[HSE06 on r²SCAN+rVV10 geometries] (Be, Si)-codoped w-GaN with Be on 8.33% and Si on 8.33% of cation sites, unstressed, one Ga40Be4Si4N48 SQS, +P to −P along the lowest unconstrained path located, 48 f.u. switched: computed band gap (at the transition state) = 3.33 eV
[HSE06 on r²SCAN+rVV10 geometries] AlN with dual cation substitution by Ca (16.7%) and Hf (16.7%) in the layered-hexagonal (h-BN-type) phase, layers held planar, on a wurtzite-phase (0001) template at +2% epitaxial strain, single quasirandom Al32Ca8Hf8N48 supercell (remark: this method missed its lab check): computed band gap (counting any defect levels) = 1.87 eV
[HSE06 on r²SCAN+rVV10 geometries] polar orthorhombic (Pca21) HfO2 with Ca on 3.12% of the cation sites and Ta on 6.25% of the cation sites, stress-free, one quasi-random Hf29Ta2CaO64 cell (remark: not checked against measurements): computed band gap (counting any defect levels) = 5.33 eV
[HSE06 on r²SCAN+rVV10 geometries] polar orthorhombic (Pca21) Hf0.5Zr0.5O2 with Al on 3.12% of the cation sites, Sc on 3.12% of the cation sites and compensating vacancies on 1.56% of the O sites, stress-free, one quasi-random Hf15Zr15AlScO63 cell, uniform polarization reversal through the tetragonal structure: computed band gap (at the transition state) = 5.67 eV
[HSE06 on r²SCAN+rVV10 geometries] Hf0.5Zr0.5O2 (polar orthorhombic, Pca2_1) with La on 6.25% of cation sites and O-site vacancies of which 1.56% of O sites are compensating and 3.12% uncompensated, σ = 0, Hf15Zr15La2O61 SQS (one configuration), homogeneous P reversal through P4_2/nmc (remark: the tetragonal structure is distorted): computed band gap (at the transition state) = 1.60 eV
[DFT-PBEsol] Pca2₁ ZrO2 with 12.5% Ga on cation sites, compensated by vacancies on 3.12% of O sites, lattice-matched to the polar phase's (001) plane under -2% biaxial strain, own minimum-energy orientation, cation disorder from a single Zr28Ga4O62 SQS (remark: not checked against measurements): computed band gap (counting any defect levels) = 3.76 eV
[DFT-PBEsol] polar orthorhombic (Pca21) HfO2 with Y on 6.25% of the cation sites and compensating vacancies on 1.56% of the O sites, clamped to the polar phase's (111) plane at +3% biaxial strain, in its own lowest orientation, one quasi-random Hf30Y2O63 cell (remark: not checked against measurements): computed band gap (counting any defect levels) = 3.58 eV
[DD-PBE0 on r²SCAN+rVV10 geometries] SrTiO3 in the perovskite structure with 4 Ba and 4 Hf substituting for Sr and Ti, respectively, per 8 f.u., single SQS cell, no applied stress, Cc space group (remark: not checked against measurements): computed band gap = 4.46 eV
[HSE06 on r²SCAN+rVV10 geometries] charge-compensated Gd-doped Hf0.75Zr0.25O2, space group Pbcn (No. 60), 6.25% cation-site doping, 1.56% of O sites vacant, fully relaxed, single Hf23Zr7Gd2O63 SQS (remark: not checked against measurements; 4f levels left out): computed band gap (counting any defect levels) = 5.12 eV
[HSE06 on r²SCAN+rVV10 geometries] parallel-stacked bilayer CdI2 in the AbC BcA configuration, stacking written from the bottom layer up, anion sites capitalized (remark: not checked against measurements): computed band gap = 3.20 eV
[r²SCAN+rVV10] bilayer of BiTeBr (Te-Bi-Br from the bottom) on BiTeBr (Br-Bi-Te from the bottom) in AcB CaB stacking, stacking written from the bottom layer up, anion sites capitalized (remark: not checked against measurements): computed band gap = 1.50 eV
[DFT (LDA)] GaN with dual cation substitution by Li (8.33%) and Ta (8.33%) in the layered-hexagonal (h-BN-type) phase, layers held planar, fully relaxed, single Ga40Li4Ta4N48 SQS (remark: the same calculation in HSE06 missed its lab check): computed band gap (counting any defect levels) = 1.19 eV
[HSE06 on r²SCAN+rVV10 geometries] BaTiO3 in the perovskite structure with 4 Ca and 4 Hf substituting for Ba and Ti, respectively, per 8 f.u., SQS, no configurational averaging, zero stress, space group: P1 (remark: not checked against measurements): computed band gap = 4.14 eV
[HSE06 on r²SCAN+rVV10 geometries] Al0.75Sc0.25N in the layered hexagonal phase constrained flat, with anion-site O at 6.25% and compensating cation vacancies at 2.08% of cation sites, on a wurtzite-phase (0001) template at -2% epitaxial strain, single quasirandom Al35Sc12N45O3 supercell (remark: this method missed its lab check): computed band gap (counting any defect levels) = 3.12 eV
[DFT-HSE06] Pca21 Al:ZrO2 (12.5% Al on the cation sublattice, 3.12% compensating V_O on the O sublattice, dopants filling adjacent (001) cation planes in sequence), σ = 0, Zr28Al4O62 supercell (remark: not checked against measurements; the polar phase is strongly distorted): computed band gap (counting any defect levels) = 5.32 eV
[rev-vdW-DF2] bilayer of PtSSe (Se-Pt-S from the bottom) on ZrS2 in AbC BaC stacking, site letters run upward, cations lowercase and anions uppercase, layers constrained to equal in-plane lattice constants (remark: not checked against measurements): computed band gap = 0.25 eV
[r²SCAN+rVV10] Pca2₁ HfO2 with 6.25% Lu on cation sites, compensated by vacancies on 1.56% of O sites, lattice-matched to the polar phase's (111) plane under 0% biaxial strain, own minimum-energy orientation, cation disorder from a single Hf30Lu2O63 SQS (remark: not checked against measurements): computed band gap (counting any defect levels) = 3.81 eV
[HSE06 on r²SCAN+rVV10 geometries] polar orthorhombic (Pca21) ZrO2 with Zn on 3.12% of the cation sites and compensating vacancies on 1.56% of the O sites, (001) film at -2% biaxial strain, one quasi-random Zr31ZnO63 cell (remark: not checked against measurements): computed band gap (counting any defect levels) = 5.08 eV
[DFT-HSE06] tetragonal (P42/nmc) Hf0.5Zr0.5O2 co-doped with 3.12 at.% Sr and 3.12 at.% W (cation basis), fully relaxed, single Hf15Zr15SrWO64 SQS (remark: not checked against measurements; the tetragonal cell is distorted, and is tetragonal only on average): computed band gap (counting any defect levels) = 4.51 eV
[DD-PBE0 on r²SCAN+rVV10 geometries] (001)-oriented SrTiO3/CaTiO3 perovskite superlattice, 1 and 3 cation planes in turn, stress-free, space group Pmc21 (remark: not checked against measurements): computed band gap = 3.85 eV
[HSE06 on r²SCAN+rVV10 geometries] polar orthorhombic (Pca21) HfO2 with Gd on 6.25% of the cation sites and compensating vacancies on 1.56% of the O sites, (111) film at -3% biaxial strain, one quasi-random Hf30Gd2O63 cell, uniform polarization reversal with oxygen crossing the cation planes, through Pbcm (remark: 4f levels left out): computed band gap (at the transition state) = 4.73 eV
[r²SCAN+rVV10] wurtzite GaN with 16.7% Cr on the cation sublattice, fully relaxed, single Ga40Cr8N48 SQS (remark: the same calculation in HSE06 missed its lab check): computed band gap (counting any defect levels) = 0.25 eV
[HSE06 on r²SCAN+rVV10 geometries] tetragonal (P42/nmc) Hf0.5Zr0.5O2 co-doped with 6.25 at.% Al and 6.25 at.% Ta (cation basis), lattice-matched to the polar phase's (001) plane under 0% biaxial strain, own minimum-energy orientation, cation disorder from a single Hf14Zr14Al2Ta2O64 SQS (remark: not checked against measurements; the tetragonal cell is distorted, and is tetragonal only on average): computed band gap (counting any defect levels) = 5.45 eV
[HSE06 on r²SCAN+rVV10 geometries] charge-compensated Y/Ti co-doped polar orthorhombic HfO2 (Pca2_1) with Y on 12.5% and Ti on 6.25% of cation sites and vacancies on 3.12% of O sites, unstressed, one Hf26Y4Ti2O62 SQS, uniform polarization inversion, SA-type oxygen displacement across the cation planes, Pbcm structure on the path (remark: the polar phase is strongly distorted): computed band gap (at the transition state) = 4.72 eV
[HSE06 on r²SCAN+rVV10 geometries] tetragonal (P42/nmc) HfO2 co-doped with 9.38 at.% Ga and 9.38 at.% V (cation basis), fully relaxed, single Hf26Ga3V3O64 SQS (remark: not checked against measurements; the tetragonal cell is distorted, and is tetragonal only on average): computed band gap (counting any defect levels) = 3.66 eV
[HSE06 on r²SCAN+rVV10 geometries] CdI2-type ZnBr2 on ZrS2 in antiparallel AbC BaC stacking, site letters run upward, cations lowercase and anions uppercase, layers constrained to equal in-plane lattice constants (remark: not checked against measurements): computed band gap = 2.08 eV
[HSE06 on r²SCAN+rVV10 geometries] parallel bilayer of boron phosphide in Ab Bc stacking, stacking written from the bottom layer up, anion sites capitalized (remark: not checked against measurements): computed band gap = 1.19 eV
[HSE06 on r²SCAN+rVV10 geometries] (Ca, Hf)-codoped w-GaN with Ca on 8.33% and Hf on 8.33% of cation sites, biaxially strained (0%) (0001) film, single Ga40Ca4Hf4N48 SQS, coherent polarization reversal through the layered hexagonal phase: computed band gap (at the transition state) = 2.71 eV
[HSE06 on r²SCAN+rVV10 geometries] CdI2-type ZnCl2 on HfS2 in antiparallel AbC BaC stacking, site letters run upward, cations lowercase and anions uppercase, layers constrained to equal in-plane lattice constants (remark: not checked against measurements): computed band gap = 1.94 eV
[DFT (LDA)] Pca2₁ Hf0.5Zr0.5O2 with 6.25% Ca on cation sites, compensated by vacancies on 3.12% of O sites, film orientation (111), -2% biaxial strain, Hf15Zr15Ca2O62 simulation cell, one quasi-random structure (remark: not checked against measurements): computed band gap (counting any defect levels) = 3.54 eV
[r²SCAN+rVV10] a bilayer of PtSSe (S-Pt-Se from the bottom) on PtS2 in AbC AcB stacking, sites lettered from the bottom, anions in capitals, strained to a common lattice (remark: not checked against measurements): computed band gap = 1.09 eV
[HSE06 on r²SCAN+rVV10 geometries] antipolar orthorhombic (Pbca) HfO2 with Tb on 12.5% of the cation sites and compensating vacancies on 3.12% of the O sites, stress-free, one quasi-random Hf28Tb4O62 cell (remark: not checked against measurements; 4f levels left out): computed band gap (counting any defect levels) = 5.42 eV